formula; symmetry; system; method; remark; result
w-AlN; -; nitrogen on the aluminum site; r²SCAN with HSE06 band edges; further charges may be stable; "charge-state transition level (2+/+) referenced to the VBM 1.28 eV; charge-state transition level (2+/+) under the CBM 4.32 eV; charge-state transition level (+/0) referenced to the VBM 2.49 eV; charge-state transition level (+/0) under the CBM 3.11 eV; charge-state transition level (0/-) referenced to the VBM 2.78 eV; charge-state transition level (0/-) under the CBM 2.82 eV"
double perovskite Ba₂MgMoO₆; -; fluorine-on-oxygen substitution; r²SCAN with HSE06 band edges; further charges may be stable; "charge-state transition level (+/0) referenced to the VBM 2.67 eV; charge-state transition level (+/0) under the CBM 0.79 eV"
rhombohedral Cl6 Cs2 Li1 Sc1; R3̄m; magnesium-on-lithium substitution; r²SCAN+rVV10 with HSE06 band edges; further charges may be stable; "charge-state transition level (+/0) referenced to the VBM 4.17 eV; charge-state transition level (+/0) under the CBM 1.24 eV"
perovskite BaZrS₃; Pnma; interstitial hydrogen atom; HSE06; -; "charge-state transition level (+/0) referenced to the VBM 1.81 eV; charge-state transition level (+/0) under the CBM 0.00 eV"
rhombohedral In1 S6 Sc3; R3; sulfur self-interstitial; r²SCAN with HSE06 band edges; further charges may be stable; "charge-state transition level (0/2-) referenced to the VBM 2.16 eV; charge-state transition level (0/2-) under the CBM 0.24 eV"
monoclinic Ag2 Ga2 Se3 Te1; C2; interstitial hydrogen atom; r²SCAN+rVV10 with HSE06 band edges; -; "charge-state transition level (+/-) referenced to the VBM 0.99 eV; charge-state transition level (+/-) under the CBM 0.37 eV"
tetragonal Cd1 P2 Si1; I4̄2d; cadmium on the phosphorus site; r²SCAN with HSE06 band edges; -; "charge-state transition level (2+/+) referenced to the VBM 0.34 eV; charge-state transition level (2+/+) under the CBM 1.67 eV"
monoclinic S1 Se2; C2; nitrogen-on-sulfur substitution; HSE06; -; "charge-state transition level (+/0) referenced to the VBM 0.21 eV; charge-state transition level (+/0) under the CBM 1.84 eV; charge-state transition level (0/-) referenced to the VBM 0.95 eV; charge-state transition level (0/-) under the CBM 1.10 eV"